Computed values

adsorbate-free Re (0001) facet, surface Re atom (bonded to 9 Re, and to C and Si of the adsorbate; 0.1 Å above the adsorbate-free surface's top heavy atom) beside the adsorbed product of the step SiMe3(NMe2) → SiMe3* + NMe2*, 0.95 nm⁻² coverage / r²SCAN ΔSCF on r²SCAN+rVV10 geometries (remark: its lab check passed, but had no case like this; the product may have lower forms) / EB(Re 4f7/2) (EF = 0, calibrated to one experimental line) 40.39 eV / Re 4f7/2 binding energy shift relative to the substrate peak -0.05 eV / Re 4f7/2 XPS shift due to initial-state effects, measured from the substrate's own peak -0.01 eV / final-state component of the Re 4f7/2 CLS (referenced to the substrate line) -0.04 eV